Task: estimate the r²SCAN result for Au3Ge (Pmm2, orthorhombic).
Answer: bare plasma frequency ωpl 6.82 eV, RMS Fermi velocity 9.34 ×10⁵ m/s, λ × ρ0 10.8 ×10⁻¹⁶ Ω m², smallest principal plasma frequency 6.55 eV, plasma frequency along the direction where it is highest 6.98 eV and product of resistivity and electron mean free path along the most favourable axis 10.2 ×10⁻¹⁶ Ω m²